First-principles data

| compound | symmetry | case | theory | remark | surface energy σ [J/m^2] |
|---|---|---|---|---|---|
| Nb5V | C2/m | (100)-oriented surface, 4.8 Å thick film | r2SCAN+SOC | doubtful: it includes the strain energy of another functional's geometry | 2.25 |